Computed values

Calculations on BaLa2O4 (#227) with ωB97X yield a calculated bandgap energy of 9.42 eV.